DFT results

When substitutional Y on the Zr site (YZr) in baddeleyite (ZrO2) (charge +1, spin 1, about C1 symmetry, nucleus: Zr with 7 O at 2.09 to 2.17 Å, 2.17 Å from the atom with the most spin) is calculated with r2SCAN on HSE06 geometries (remark: a lower, rearranged state exists; the isotropic part is numerically unsure by about 3 MHz; the isotropic part lacks core polarization; in a test radical the isotropic part was over 25% off the all-electron value), the isotropic ⁹¹Zr hyperfine coupling a is 11.3 MHz.